First-principles data

| Crystal | Space group | Functional | Result |
|---|---|---|---|
| Cd2 S4 Si1 | No. 82 | r2SCAN+rVV10 | calculated energy gap 2.51 eV |
| Ag1 P1 S1 | No. 62 | r2SCAN+rVV10 | ΔE_f -0.15 eV/atom |